CsGaTe2 (Ama2) / r2SCAN meta-GGA / average electron effective mass: 0.76 mₑ
YAgAl (C2/m) / DFT (PBEsol) / DOS near E_F (about ±0.2 eV): 0.586 states/eV per atom / G_H: 40.36 GPa / Young's modulus (Voigt–Reuss–Hill average): 104.4 GPa / relative energy vs. the Imm2 polymorph: 23.11 meV per atom / ν_VRH: 0.293 / speed of sound (longitudinal, polycrystalline): 4.826 km s⁻¹
WAg2Co (Cmcm) / MACE-MPA-0 (machine-learned potential) (remark: without LO-TO splitting) / highest-frequency Γ mode without LO–TO splitting: 229 cm⁻¹
C5 N1 Nb6 (P-31m) / PET-OMAD-S (machine-learned potential) / B_0: 287 GPa
Ca1 Cr1 O6 Sn1 Sr1 (F-43m) / r2SCAN meta-GGA / DOS near E_F (about ±0.2 eV): 0.416 states/eV per atom / DOS spin polarization near E_F: 100 % / largest atomic spin magnetic moment: 2.070 μB
MgBeSe2 (I-42d) / DFT (PBEsol) / theoretical min. direct gap: 2.611 eV
Ir1 Nd1 Sb1 (I41md) / SevenNet-l3i5 (machine-learned potential) / ΔH_f: -0.8 eV/atom
Fe1 Ni1 Pt1 Si3 (Pmm2) / mBEEF / average volume per atom: 13 Å³/atom